{"formula": "Sc₉Hf₂Zr", "sg": "Immm", "case": "uniaxial strain ε = -2.25% along [010]", "xc": "optB86b-vdW", "calculated VBM–CBM gap [eV]": 0.00}
{"formula": "HfW", "sg": "Fd3̄m", "xc": "DFT (r2SCAN)", "ΔH_f [eV/atom]": 0.16}
{"formula": "La₂AgIn₃", "sg": "P3m1", "case": "at p = 4.5 GPa", "xc": "hybrid DFT (HSE06)", "calculated VBM–CBM gap [eV]": 0.00}
{"formula": "Ti₂SbS", "sg": "R3m", "xc": "DFT (r2SCAN)", "density of states N(E) averaged over approximately E_F ± 0.2 eV [states/eV per atom]": 0.646, "average Fermi velocity [10⁵ m/s]": 3.862, "Drude ħω_p (rms average over x, y and z) [eV]": 4.040, "Drude plasma frequency for light polarized in the basal plane [eV]": 3.998, "ħω_p,c [eV]": 4.122, "direction-averaged resistivity scaling figure of merit (ρ_0λ) [10⁻¹⁶ Ω m²]": 13.15}
{"formula": "Na₃Ba₃P₂Sb", "sg": "P6̄2m", "xc": "M06-HF", "calculated VBM–CBM gap [eV]": 5.36}
{"formula": "Sr₆As₃ICl₂", "sg": "C2/m", "xc": "DFT-PBEsol", "static k value": 15.8}
{"formula": "KVI3", "sg": "P63/mmc", "xc": "hybrid DFT (HSE06)", "remark": "not the ground state", "magnetic moment per atom [μB/atom]": 0.60}
{"formula": "CaAl2SeTe3", "sg": "P1", "xc": "DFT (r2SCAN)", "remark": "doubtful: the cells may differ in a second way, such as a distortion that only some of them made, so their differences needn't come from the stated change; without LO-TO splitting", "ω_max(Γ) [cm⁻¹]": 364}